Calculated properties

LDA predicts that the (010) Zr3CN2 surface in #71 (9.3 Å thick film) has a surface energy of 1.9 J/m2.
PBEsol predicts that MoZrN2 in #187 has a lattice constant a of 2.978 Å, a lattice constant c of 5.579 Å, a density of 8.340 g/cm³, a mean distance to the nearest neighbour of 2.178 Å and a shortest distance between two atoms of 2.140 Å.
LDA predicts that ZnCd4MgSe6 in #6 has an electron effective mass of 0.08 m_e.
PBE predicts that a (110) slab of silicon diselenide (SiSe2) in #122 (8.5 Å thick film) has an electron affinity of 4.3 eV.